DFT results

Task: estimate the r2SCAN meta-GGA result for amorphous InGaZnO4 (quenching rate = 3 K/ps) with one O atom replaced by N (O site with bonds of 1.96 Å to Zn, 2.02 Å to Ga, and 2.19 and 2.26 Å to In before substitution) (remark: a learned potential made the glass; not checked against measurements, and a related check on crystals missed; a single hole may be bound too weakly; one site in one model).
Answer: donor ionization energy (1+/0) 0.65 eV, (0/1−) level's depth below the conduction band minimum 0.81 eV, (1+/0) level relative to the valence band maximum 0.70 eV and acceptor ionization energy (0/1−) 0.54 eV